Computed values

1. O vacancy near the SiO2/Al0.25Ga0.75N interface, polar faces of Al0.25Ga0.75N, 3.0 Å into the amorphous SiO2 from interface 1, the metal face, (0001), of Al0.25Ga0.75N against SiO2, total charge +1, reaction: Si-H-Si → Si-Si + H on a nearby anion: r2SCAN meta-GGA (remark: one path at one site in one model; only H's modes are counted; not checked against measurements) ΔE_ZPE‡ (forward, H) -0.084 eV, ZPE correction to the forward barrier (D) -0.060 eV, ZPE correction to the reverse activation energy (H) -0.166 eV, zero-point vibrational energy correction to the reverse activation barrier, deuterium isotope -0.117 eV, reaction-energy shift from zero-point motion for ¹H 0.081 eV, ZPE correction to the reaction energy (D) 0.058 eV
2. the reaction MoH2Cp2* + H* → MoH2(Cp)* + CpH* on Mo(110) precovered with 4.6 H per nm², 1.75 nm² cell: rev-vdW-DF2 (remark: the barrier may be too low, as DFT didn't follow the whole path; DFT didn't follow the whole path) zero-point energy correction to the forward activation energy 0.10 eV
3. unsaturated Si bond on an Si atom bonded to one Ge, one O and one Si near the interface of HfO2/SiO2 on Si0.75Ge0.25(001) with the in-plane lattice constant of Si, 0.6 Å into the Si0.75Ge0.25 from interface 1, the upper (001) face of Si0.75Ge0.25 against SiO2, total charge -1, reaction: Si-H → bare Si + H in a nearby bond: r2SCAN meta-GGA (remark: one path at one site in one model; the bonds that change differ from those named; only H's modes are counted; the same calculation in HSE06 missed its lab check) ΔE_ZPE‡ (forward, H) -0.130 eV, ZPE correction to the forward barrier (D) -0.092 eV, ZPE correction to the reverse activation energy (H) -0.112 eV, zero-point vibrational energy correction to the reverse activation barrier, deuterium isotope -0.080 eV, reaction-energy shift from zero-point motion for ¹H -0.018 eV, ZPE correction to the reaction energy (D) -0.013 eV
4. SiO2/Si0.75Ge0.25(001) interface with the Si0.75Ge0.25 strained to Si, Si dangling bond (backed by two Si and one Ge, a model of the Pb1 centre) near the interface, 1.0 Å into the Si0.75Ge0.25 from interface 1, total charge 0, reaction: Si• + NH3 → Si-NH2 + H: r2SCAN meta-GGA (remark: one path at one site in one model; the bonds that change differ from those named; the released atom ends up bonded, not free; only H's modes are counted; not checked against measurements) ΔE_ZPE‡ (forward, H) -0.195 eV, ZPE correction to the forward barrier (D) -0.138 eV, ZPE correction to the reverse activation energy (H) -0.077 eV, zero-point vibrational energy correction to the reverse activation barrier, deuterium isotope -0.054 eV, reaction-energy shift from zero-point motion for ¹H -0.119 eV, ZPE correction to the reaction energy (D) -0.084 eV
5. O-vacancy defect near the interface of an amorphous Al2O3 film on amorphous SiO2, 2.1 Å into the amorphous Al2O3 from interface 1, total charge 0, reaction: the O vacancy + H2 → 2 H on its cations: r2SCAN meta-GGA (remark: one path at one site in one model; the top is that of another move than the named bonds'; a lower spin state wasn't relaxed; only H's modes are counted, with one too many at the saddle; not checked against measurements) ΔE_ZPE‡ (forward, H) 0.003 eV, ZPE correction to the forward barrier (D) 0.002 eV, ZPE correction to the reverse activation energy (H) -0.034 eV, zero-point vibrational energy correction to the reverse activation barrier, deuterium isotope -0.024 eV, reaction-energy shift from zero-point motion for ¹H 0.037 eV, ZPE correction to the reaction energy (D) 0.026 eV
6. vacant O site near the interface of SiO2 on 4H-SiC (0001) and (000-1), 3.5 Å into the amorphous SiO2 from interface 1, the Si face, (0001), of 4H-SiC against SiO2, total charge 0, reaction: Si-Si + NH3 → Si-NH2 + H-Si: r2SCAN meta-GGA (remark: one path at one site in one model; the bonds that change differ from those named; more than one step, with one saddle converged; only H's modes are counted, with one too many at the saddle; not checked against measurements) ΔE_ZPE‡ (forward, H) 0.003 eV, ZPE correction to the forward barrier (D) 0.002 eV, ZPE correction to the reverse activation energy (H) 0.101 eV, zero-point vibrational energy correction to the reverse activation barrier, deuterium isotope 0.071 eV, reaction-energy shift from zero-point motion for ¹H -0.098 eV, ZPE correction to the reaction energy (D) -0.070 eV
7. the reaction Ru(Me-amd)2(CO)2* + H* → Ru(Me-amd)(CO)2* + HMe-amd* on Ru/Si-terminated CsCl-type RuSi(110), HMe-amd: N,N'-dimethylacetamidine, Me-amd: N,N'-dimethylacetamidinate: rev-vdW-DF2 (remark: the saddle is only one stage's, and another may be higher; the barrier may be far too high, as the path may not begin at the reactant's lowest pose; DFT didn't follow the whole path) zero-point energy correction to the forward activation energy -0.11 eV
8. dangling bond of Si3≡Si• type near the Si(001)/HfO2 interface, 0.7 Å into the Si from interface 2, the lower (001) face of Si against HfO2, total charge 0, reaction: Si-H + H2O → Si-OH + H2: r2SCAN meta-GGA (remark: one path at one site in one model; an end point may not be fully relaxed; more than one step, with one saddle converged; the path dips below its end; only H's modes are counted, with one too many at the saddle; not checked against measurements) ΔE_ZPE‡ (forward, H) -0.010 eV, ZPE correction to the forward barrier (D) -0.007 eV, ZPE correction to the reverse activation energy (H) 0.154 eV, zero-point vibrational energy correction to the reverse activation barrier, deuterium isotope 0.109 eV, reaction-energy shift from zero-point motion for ¹H -0.164 eV, ZPE correction to the reaction energy (D) -0.116 eV